Relaxed structures from a DFT study of Al substituting for Si at the coincidence interface of Si-terminated CoSi2(111) with N-terminated WC-type TaN(0001)

They can include metastable forms and reference structures, such as a clean host or a free molecule. Learned potentials proposed many of the starting structures, and made any amorphous part.

A slab (AlCo35N48Si69Ta36), relaxed in r2SCAN with the first 45 atoms held:
189
Lattice="9.3964 3.255 0 -7.5171 6.51 0 0 0 36.38" pbc="T T F"
Ta 7.834 2.741 13.385
Ta 1.243 6.477 13.397
Ta -1.62 7.061 13.447
Ta -4.402 7.584 13.423
Ta 0.34 1.654 13.502
Ta 5.021 3.206 13.506
Ta 2.19 3.766 13.502
Ta -0.641 4.386 13.514
Ta -3.502 4.877 13.504
Ta 6.88 5.431 13.491
Ta 4.037 5.917 13.502
Ta 3.084 8.672 13.487
N -1.221 1.073 14.719
N 1.466 8.096 14.665
N -2.223 3.815 14.759
N 5.325 4.849 14.752
N -0.349 6.086 14.77
N -5.903 7.038 14.83
N 4.295 7.526 14.759
N -1.121 8.677 14.821
N 3.455 2.626 14.873
N 0.604 3.313 14.901
N 2.375 5.402 14.858
N -3.159 6.54 14.853
Si 0.085 7.573 15.648
Si -4.241 7.507 15.932
Si 1.646 4.193 16.083
Si -0.588 0.895 16.301
Si -2.207 4.074 16.448
Si 5.314 4.475 16.415
Si 3.679 7.435 16.369
Co -2.213 6.383 16.715
Co -6.064 6.495 16.767
Co 6.92 2.899 16.895
Co 3.489 3.047 16.857
Co 1.75 6.306 16.904
Co -0.223 3.015 17.001
Co 5.385 6.49 17.513
Si -0.274 5.268 17.642
Si -4.089 5.486 17.621
Si 1.522 8.485 17.634
Si -2.158 1.924 17.802
Si 5.203 1.877 17.822
Si 1.625 2.029 17.787
Si 3.479 5.184 17.825
N 1.541 0.548 6.512
N 6.242 2.173 6.504
N 3.427 2.716 6.516
N 0.608 3.263 6.521
N -2.212 3.804 6.524
N 8.123 4.35 6.513
N 5.307 4.887 6.523
N 2.491 5.428 6.514
N -0.334 5.97 6.507
N -3.156 6.511 6.512
N 4.363 7.599 6.519
N 1.545 8.142 6.5
Ta 3.111 1.079 7.578
Ta 0.294 1.626 7.587
Ta 7.811 2.71 7.564
Ta 4.994 3.249 7.584
Ta 2.177 3.793 7.588
Ta -0.644 4.336 7.591
Ta -3.465 4.875 7.592
Ta 6.874 5.423 7.594
Ta 4.057 5.961 7.593
Ta 1.237 6.504 7.567
Ta -1.587 7.045 7.571
Ta 3.113 8.675 7.578
N 1.546 0.54 9.144
N 6.243 2.166 9.133
N 3.428 2.708 9.148
N 8.127 4.347 9.145
N 2.493 5.414 9.145
N -0.334 5.957 9.137
N -3.154 6.5 9.143
N 1.55 8.133 9.128
N 0.609 3.253 9.155
N -2.212 3.794 9.158
N 5.308 4.878 9.156
N 4.368 7.585 9.152
Ta 7.814 2.714 10.536
Ta 1.236 6.502 10.54
Ta -1.587 7.046 10.549
Ta 3.112 1.078 10.553
Ta 0.297 1.63 10.57
Ta 4.996 3.251 10.568
Ta 2.177 3.79 10.571
Ta -0.648 4.337 10.576
Ta -3.468 4.873 10.576
Ta 6.873 5.427 10.578
Ta 4.056 5.958 10.578
Ta 3.114 8.674 10.558
N 1.539 0.534 12.001
N -1.255 1.105 11.991
N 6.249 2.165 11.977
N 3.439 2.707 12.006
N 0.612 3.267 12.024
N -2.214 3.808 12.03
N 5.311 4.867 12.024
N 2.49 5.401 11.996
N -0.342 5.971 11.979
N -3.158 6.495 11.992
N 4.349 7.582 12.02
N 1.55 8.13 11.952
Si -2.167 6.254 19.149
Si 3.428 3.013 19.248
Si 7.143 2.971 19.21
Si -5.999 6.291 19.151
Si 1.559 6.272 19.191
Si -0.304 3.009 19.264
Si 5.276 6.15 19.615
Co -4.084 5.135 19.863
Co 1.535 8.441 19.932
Co 1.573 1.897 20.03
Co 5.277 1.875 20.041
Co -0.323 5.19 19.956
Co 3.377 5.138 20.095
Co 7.211 5.13 20.055
Si -0.299 0.815 20.793
Si -2.175 4.095 20.781
Si 1.507 4.064 20.814
Si -4.098 7.288 20.79
Si -0.328 7.339 20.778
Si 3.385 7.364 20.781
Si 5.301 4.012 20.851
Si 1.551 1.897 22.334
Si 5.303 1.887 22.347
Si -4.091 5.152 22.257
Si -0.331 5.169 22.298
Si 1.543 8.418 22.285
Si 3.414 5.147 22.377
Si 7.181 5.146 22.357
Co -0.333 0.809 23.083
Co -2.217 4.08 23.063
Co 1.53 4.069 23.104
Co 5.299 4.061 23.123
Co -4.093 7.298 23.077
Co -0.32 7.329 23.076
Co 3.427 7.341 23.065
Si -0.347 2.982 23.822
Si -5.977 6.238 23.844
Si -2.203 6.239 23.835
Si 1.552 6.246 23.844
Si 5.303 6.248 23.838
Si 3.413 2.965 23.852
Si 7.189 2.978 23.854
Si -0.333 0.804 25.392
Si -2.213 4.069 25.381
Si 1.552 4.066 25.404
Si 5.311 4.061 25.415
Si -4.091 7.322 25.388
Si -0.328 7.317 25.386
Si 3.428 7.324 25.378
Co -0.333 2.978 26.096
Co -5.967 6.233 26.145
Co -2.212 6.238 26.139
Co 1.553 6.239 26.145
Co 5.305 6.237 26.143
Co 3.43 2.978 26.154
Co 7.19 2.969 26.156
Si 1.551 1.889 26.944
Si 5.308 1.891 26.938
Si -4.087 5.148 26.923
Si 3.428 5.149 26.932
Si 7.184 5.146 26.934
Si -0.328 5.152 26.935
Si 1.555 8.402 26.936
Si -5.969 6.233 28.448
Si -2.21 6.234 28.445
Si 1.551 6.236 28.447
Si 5.304 6.234 28.448
Al -0.331 2.978 28.476
Si 3.426 2.978 28.454
Si 7.188 2.977 28.455
Co 5.308 1.89 29.228
Co -4.09 5.146 29.211
Co 7.137 5.123 29.246
Co -0.328 5.202 29.246
Co 3.428 5.15 29.222
Co 1.554 8.402 29.225
Co 1.594 1.863 29.256
Si -0.335 0.793 29.881
Si 5.282 4.044 29.888
Si -2.219 4.074 29.868
Si 1.563 4.067 29.878
Si -4.061 7.3 29.889
Si -0.329 7.346 29.891
Si 3.431 7.317 29.866
